{"compound": "aqueous [Al(C6H5O3)(H2O)4]²⁺", "system": "octahedral, singlet, ligand bound by 1 carbonyl O and 1 phenolic O; ligand, in any protonation state: maltolate", "method": "ωB97M-V/SMD//B3LYP-D4 with no outer waters", "intrinsic atomic orbital charge on Al [e]": 1.52, "intrinsic atomic orbital charge on the maltolate ligand [e]": -0.41, "mean intrinsic atomic orbital charge per water ligand [e]": 0.22, "intrinsic atomic orbital charge on the most positive H [e]": 0.459}
{"compound": "aqueous [Al(C₂H₄NO₂)(H₂O)₄]²⁺ ion", "system": "octahedral, singlet, ligand bound by 1 O on N and 1 carbonyl O, protonated at amide N; ligand, in any protonation state: acetohydroxamate", "method": "ωB97M-V/SMD//B3LYP-D4 with no outer waters", "intrinsic atomic orbital charge on Al [e]": 1.52, "intrinsic atomic orbital charge on the acetohydroxamate ligand [e]": -0.40, "mean intrinsic atomic orbital charge per water ligand [e]": 0.22, "intrinsic atomic orbital charge on the most positive H [e]": 0.460}
{"compound": "aqueous [Al(C3H7NO2)(OH)(H2O)4]²⁺", "system": "octahedral, singlet, ligand bound by 1 carboxyl O, protonated at amine N; ligand, in any protonation state: L-alaninate", "method": "ωB97M-V/SMD//B3LYP-D4 with no outer waters", "intrinsic atomic orbital charge on Al [e]": 1.50, "intrinsic atomic orbital charge on the L-alaninate ligand [e]": 0.38, "mean intrinsic atomic orbital charge per water ligand [e]": 0.19, "intrinsic atomic orbital charge on the hydroxide ligand [e]": -0.62, "intrinsic atomic orbital charge on the most positive H [e]": 0.449}
{"compound": "aqueous [Al(H2P2O7)(H2O)5]⁺", "system": "octahedral, singlet, ligand bound by 1 phosphoryl O, protonated at phosphoryl O ×2; ligand, in any protonation state: pyrophosphate", "method": "ωB97M-V/SMD//B3LYP-D4 with no outer waters", "intrinsic atomic orbital charge on Al [e]": 1.52, "intrinsic atomic orbital charge on the H2P2O7 ligand [e]": -1.45, "mean intrinsic atomic orbital charge per water ligand [e]": 0.19, "intrinsic atomic orbital charge on the most positive H [e]": 0.458}
{"compound": "aqueous [Al(C7H5O2)(H2O)5]²⁺", "system": "octahedral, singlet, ligand bound by 1 carboxyl O; ligand, in any protonation state: benzoate", "method": "ωB97M-V/SMD//B3LYP-D4 with no outer waters", "intrinsic atomic orbital charge on Al [e]": 1.54, "intrinsic atomic orbital charge on the benzoate ligand [e]": -0.56, "mean intrinsic atomic orbital charge per water ligand [e]": 0.20, "intrinsic atomic orbital charge on the most positive H [e]": 0.458}
{"compound": "aqueous-phase [AlCl(OH)(H₂O)₄]+", "system": "octahedral, singlet", "method": "ωB97M-V/SMD//B3LYP-D4 with no outer waters", "intrinsic atomic orbital charge on Al [e]": 1.37, "intrinsic atomic orbital charge on the Cl ligand [e]": -0.56, "mean intrinsic atomic orbital charge per water ligand [e]": 0.20, "intrinsic atomic orbital charge on the hydroxide ligand [e]": -0.62, "intrinsic atomic orbital charge on the most positive H [e]": 0.450}
{"compound": "aqueous [Al(HO₂)(H₂O)₅]²⁺ ion", "system": "octahedral, singlet, ligand bound by 1 O, protonated at O; ligand, in any protonation state: peroxide", "method": "ωB97M-V/SMD//B3LYP-D4 with no outer waters", "intrinsic atomic orbital charge on Al [e]": 1.54, "intrinsic atomic orbital charge on the HO2 ligand [e]": -0.59, "mean intrinsic atomic orbital charge per water ligand [e]": 0.21, "intrinsic atomic orbital charge on the most positive H [e]": 0.458}
{"compound": "[Al(C₁₀H₁₂N₂O₈)]⁻(aq)", "system": "distorted octahedral, singlet, ligand bound by 2 amine N and 4 carboxyl O; ligand, in any protonation state: ethylenediaminetetraacetate", "method": "ωB97M-V/SMD//B3LYP-D4 with no outer waters", "intrinsic atomic orbital charge on Al [e]": 1.37, "intrinsic atomic orbital charge on the ethylenediaminetetraacetate ligand [e]": -2.37}
{"compound": "aqueous [Al(C4H5NO4)(H2O)3]⁺", "system": "octahedral, singlet, ligand bound by 1 amine N and 2 carboxyl O; ligand, in any protonation state: L-aspartate", "method": "ωB97M-V/SMD//B3LYP-D4 with no outer waters", "intrinsic atomic orbital charge on Al [e]": 1.49, "intrinsic atomic orbital charge on the L-aspartate ligand [e]": -1.15, "mean intrinsic atomic orbital charge per water ligand [e]": 0.22, "intrinsic atomic orbital charge on the most positive H [e]": 0.455}
{"compound": "[Al(C₂H₆O₂)(H₂O)₅]³⁺(aq)", "system": "octahedral, singlet, ligand bound by 1 alcohol OH, protonated at alcohol O and coordinated alcohol O; ligand, in any protonation state: ethylene glycol", "method": "ωB97M-V/SMD//B3LYP-D4 with no outer waters", "intrinsic atomic orbital charge on Al [e]": 1.57, "intrinsic atomic orbital charge on the ethylene glycol ligand [e]": 0.36, "mean intrinsic atomic orbital charge per water ligand [e]": 0.21, "intrinsic atomic orbital charge on the most positive H [e]": 0.461}
{"compound": "[Al(H₂O)₆]³⁺(aq)", "system": "octahedral, singlet", "method": "ωB97M-V/SMD//B3LYP-D4 with no outer waters", "intrinsic atomic orbital charge on Al [e]": 1.60, "mean intrinsic atomic orbital charge per water ligand [e]": 0.23, "intrinsic atomic orbital charge on the most positive H [e]": 0.462}
{"compound": "aqueous [Al(C5H7O2)(OH)(H2O)3]⁺", "system": "octahedral, singlet, ligand bound by 2 carbonyl O; ligand, in any protonation state: acetylacetonate", "method": "ωB97M-V/SMD//B3LYP-D4 with no outer waters", "intrinsic atomic orbital charge on Al [e]": 1.47, "intrinsic atomic orbital charge on the acetylacetonate ligand [e]": -0.43, "mean intrinsic atomic orbital charge per water ligand [e]": 0.20, "intrinsic atomic orbital charge on the hydroxide ligand [e]": -0.63, "intrinsic atomic orbital charge on the most positive H [e]": 0.445}